DFT results

Calculations on Ni on the In site in bixbyite In2O3 (Ia-3) (1 × 10²⁰ cm⁻³ defects in the +1 charge state on S6 indium sites, relaxation time approximation at 300 K, excluding phonon scattering by free carriers) with r2SCAN + T-matrix and Boltzmann transport (remark: this method missed its lab check on dopants that give free carriers; the defect's scattering is probably a little low; the change in the bonds probably reaches beyond the atoms calculated) yield a frequency below which phonons carry 50% of the heat of 1.5 THz and a Λph at 50% cumulative κph of 130 nm.
With scalar-relativistic PBE0, we obtain for an isolated pair of neutral O and Pt atoms (lowest electronic state found, relative to the separate atoms) (remark: not checked against measurements) an interaction energy ΔE_int at 0.5 Å of 936.9 eV, an interaction energy ΔE_int at 0.6 Å of 507.0 eV and an interaction energy ΔE_int at 0.7 Å of 280.0 eV.
With LDA, we obtain for wurtzite AlN with Lu on 8.33% of the cation sites ((0001) film at +2% biaxial strain, one quasi-random Al44Lu4N48 cell, single domain) (remark: the same calculation in r2SCAN+rVV10 missed its lab check) an effective thin-film piezoelectric coefficient d33,f (substrate-clamped, along the surface normal) of 8.92 pm/V.
With r2SCAN+rVV10, we obtain for a surface Ru atom (bonded to 6 Al and 4 Ru, and to C of the adsorbate; 0.1 Å above the adsorbate-free surface's top heavy atom; one of 2 alike) beside reacted InMe3 (split into CH3In (on Al and Ru) and 2 × CH3 (on Al and Ru)) on pristine RuAl (110) facet (surface coverage 1.00 nm⁻²) (remark: other products may be lower) a distance from Ru to its nearest bonded Al neighbour of 2.57 angstrom, a largest bond length d(Ru–Al) of 2.64 angstrom, a Ru-Ru bond length (min) of 2.94 angstrom, a longest Ru–Ru bond of 3.03 angstrom and a bond length between surface Ru and adsorbate C of 2.27 angstrom.